Computed values

Q: What does PBE0-D3(BJ)//ωB97X-D3(BJ) give for the gas-phase electron-impact dissociative ionization CHF2CF2 + e⁻ → F⁺ + C2HF3 + 2e⁻ (parent molecule: 1,1,2,2-tetrafluoroethyl radical) (remark: not checked against measurements)?
A: The 0 K thermochemical threshold energy is 20.04 eV.

Q: What does CCSD(T)//ωB97X-D3(BJ) give for the gas-phase dissociative electron attachment e⁻ + SiMe(CF3) → Si(CF3)⁻ + CH3 (remark: not checked against measurements)?
A: The 0 K thermochemical threshold energy is 1.37 eV.

Task: estimate the ωB97M-V//ωB97X-D3(BJ) result for gas-phase negative ion formation via e⁻ + MgCl(OH) → Mg(OH)⁻ + Cl (remark: not checked against measurements).
Answer: 0 K thermochemical threshold energy 3.68 eV

Q: What does CCSD(T)//ωB97X-D3(BJ) give for the gas-phase dissociative electron attachment e⁻ + BH2(NEt2) → BH2 + NEt2⁻ (remark: not checked against measurements)?
A: The 0 K thermochemical threshold energy is 4.89 eV.

Task: estimate the B2GP-PLYP-D3(BJ)//ωB97X-D3(BJ) result for the gas-phase dissociative electron attachment e⁻ + AlCl2(dmae) → AlCl2 + dmae⁻ (dmae: 2-dimethylaminoethoxo) (remark: not checked against measurements).
Answer: 0 K thermochemical threshold energy 4.44 eV

Q: What does PBE0-D3(BJ)//ωB97X-D3(BJ) give for dissociative electron capture by gaseous W(CO)4(PH3) to form the W(CO)4⁻ anion and neutral PH3 (remark: not checked against measurements)?
A: The 0 K thermochemical threshold energy is -0.35 eV.

Q: What does ωB97M-V//ωB97X-D3(BJ) give for the gas-phase dissociative ionization e⁻ + Ru(acac) → Ru⁺ + acac + 2 e⁻ (acac: acetylacetonato) (remark: not checked against measurements; a ground state's spin is unsure; an atom's spin-orbit lowering may be too small)?
A: The 0 K thermochemical threshold energy is 10.35 eV.

Task: estimate the PBE0-D3(BJ)//ωB97X-D3(BJ) result for the gas-phase dissociative ionization e⁻ + MoCp2Br → MoCpBr + Cp⁺ + 2 e⁻ (remark: not checked against measurements).
Answer: 0 K thermochemical threshold energy 11.82 eV

Q: What does CCSD(T)//ωB97X-D3(BJ) give for gas-phase NH2⁺ formation via e⁻ + InCl(NH2)2 → InCl(NH2) + NH2⁺ + 2e⁻ (remark: not checked against measurements)?
A: The 0 K thermochemical threshold energy is 14.16 eV.

Task: estimate the ωB97M-V//ωB97X-D3(BJ) result for the formation of the C2H4⁺/WCl5⁻ ion pair in electron collisions with free WCl5(C2H4) molecules (remark: not checked against measurements).
Answer: 0 K thermochemical threshold energy 6.99 eV

Task: estimate the r²SCAN-D4//ωB97X-D3(BJ) result for the gas-phase dissociative ionization e⁻ + Hthd → (CH3)3CC(O)CHC(OH)C(CH2)(CH3)2⁺ (rearranged) + H + 2 e⁻ (parent molecule: 2,2,6,6-tetramethyl-3,5-heptanedione (enol)).
Answer: 0 K thermochemical threshold energy 9.47 eV

Task: estimate the r²SCAN-D4//ωB97X-D3(BJ) result for the electron-induced dipolar dissociation of gaseous YOF into F⁻ and YO⁺ (remark: not checked against measurements).
Answer: 0 K thermochemical threshold energy 8.74 eV